Simulation summary

| Compound | Theory | Energy relative to the initial configuration [eV] |
|---|---|---|
| Si: the Si(001) surface with 1 Cl, 1 P, 1 Si and 2 H added, structure 748ef0 | PBEsol | -3.64 |
| HfO2: monoclinic HfO2 with 1 N and 1 O added, in charge state −1, structure c2ba30 | r²SCAN | -0.45 |
| SiC: 4H-SiC with 2 N and 1 Si added, structure 9731df | r²SCAN | -1.99 |
| SiO2: α-quartz with 1 N, 2 Na and 2 H added, and 1 O removed, in charge state +1, structure 39364f | PBEsol | 0.00 |